DFT results

| Crystal | Symmetry | System | Functional | Mean outward displacement of first-shell atoms from the defect site [Å] | Maximum host-atom displacement Δr_max [Å] |
|---|---|---|---|---|---|
| Sn₃HfO₈ | P2 | v_{O}[0] defect (site 1 of 4), calculated in a cell of 24 atoms | DFT-r2SCAN | -0.030 | 0.445 |
| MgScGa | P63/mmc | neutral Ga-on-Sc antisite, 36-atom cell | DFT-r2SCAN | -0.073 | 0.118 |